When orthorhombic Sc2TeSe2 (Immm) is calculated with r²SCAN, the slope of the VB edge energy vs. temperature at T = 300 K in a fixed cell is 0.03 meV/K, the fixed-lattice zero-point renormalisation of the valence band edge is 17 meV and the VBM renormalization at 300 K without thermal expansion is 23 meV.
We ran r²SCAN on monoclinic CaMg5S6 (C2/m) and found that its slope of the VB edge energy vs. temperature at T = 300 K in a fixed cell is 0.28 meV/K, its fixed-lattice zero-point renormalisation of the valence band edge is 122 meV and its VBM renormalization at 300 K without thermal expansion is 166 meV.
We ran r²SCAN on calcite-type GaBO3 (R-3c) and found that its fixed-lattice dE_CBM/dT at 300 K is -0.33 meV/K, its fixed-lattice zero-point renormalisation of the conduction band edge is -237 meV and its phonon-induced CBM shift at T = 300 K in a fixed cell is -284 meV.
When Ruddlesden-Popper Ba2ZrO4 (I4/mmm) is calculated with r²SCAN, the fixed-lattice dE_CBM/dT at 300 K is -0.05 meV/K, the fixed-lattice zero-point renormalisation of the conduction band edge is -146 meV and the phonon-induced CBM shift at T = 300 K in a fixed cell is -151 meV.
We ran r²SCAN on zinc blende BP and found that its fixed-lattice dE_CBM/dT at 300 K is -0.07 meV/K, its fixed-lattice zero-point renormalisation of the conduction band edge is -48 meV and its phonon-induced CBM shift at T = 300 K in a fixed cell is -57 meV.
We ran r²SCAN on hexagonal Sr6GaN5 (P63/mcm) and found that its fixed-lattice dE_CBM/dT at 300 K is -0.13 meV/K, its fixed-lattice zero-point renormalisation of the conduction band edge is -59 meV and its phonon-induced CBM shift at T = 300 K in a fixed cell is -80 meV.
When α-Al2O3 (R-3c) is calculated with r²SCAN, the fixed-lattice dE_CBM/dT at 300 K is -0.26 meV/K, the fixed-lattice zero-point renormalisation of the conduction band edge is -282 meV and the phonon-induced CBM shift at T = 300 K in a fixed cell is -314 meV.
When arsenopyrite-type RuSbS is calculated with r²SCAN, the slope of the VB edge energy vs. temperature at T = 300 K in a fixed cell is 0.17 meV/K, the fixed-lattice zero-point renormalisation of the valence band edge is 37 meV and the VBM renormalization at 300 K without thermal expansion is 67 meV.
We ran r²SCAN on monoclinic MgZn3O4 (Cm) and found that its fixed-lattice dE_CBM/dT at 300 K is -0.19 meV/K, its fixed-lattice zero-point renormalisation of the conduction band edge is -102 meV and its phonon-induced CBM shift at T = 300 K in a fixed cell is -135 meV.
When monoclinic PbTi3O7 (P21/m) is calculated with r²SCAN, the fixed-lattice dE_CBM/dT at 300 K is -0.12 meV/K, the fixed-lattice zero-point renormalisation of the conduction band edge is -262 meV and the phonon-induced CBM shift at T = 300 K in a fixed cell is -278 meV.
We ran r²SCAN on β-Ga2O3 (C2/m) and found that its slope of the VB edge energy vs. temperature at T = 300 K in a fixed cell is 0.42 meV/K, its fixed-lattice zero-point renormalisation of the valence band edge is 336 meV and its VBM renormalization at 300 K without thermal expansion is 401 meV.
We ran r²SCAN on MgSiO3 post-perovskite and found that its fixed-lattice dE_CBM/dT at 300 K is -0.30 meV/K, its fixed-lattice zero-point renormalisation of the conduction band edge is -290 meV and its phonon-induced CBM shift at T = 300 K in a fixed cell is -331 meV.
When tetragonal Mg2TeS (I-42d) is calculated with r²SCAN, the fixed-lattice dE_CBM/dT at 300 K is -0.40 meV/K, the fixed-lattice zero-point renormalisation of the conduction band edge is -64 meV and the phonon-induced CBM shift at T = 300 K in a fixed cell is -150 meV.
We ran r²SCAN on rhombohedral MgB9N (R-3m) and found that its fixed-lattice dE_CBM/dT at 300 K is -0.19 meV/K, its fixed-lattice zero-point renormalisation of the conduction band edge is -94 meV and its phonon-induced CBM shift at T = 300 K in a fixed cell is -129 meV.
We ran r²SCAN on cubic Al4SbAs3 (P-43m) and found that its fixed-lattice dE_CBM/dT at 300 K is -0.15 meV/K, its fixed-lattice zero-point renormalisation of the conduction band edge is -30 meV and its phonon-induced CBM shift at T = 300 K in a fixed cell is -59 meV.
When antiperovskite Ca3BiN (Pm-3m) is calculated with r²SCAN, the fixed-lattice dE_CBM/dT at 300 K is -0.05 meV/K, the fixed-lattice zero-point renormalisation of the conduction band edge is -29 meV and the phonon-induced CBM shift at T = 300 K in a fixed cell is -35 meV.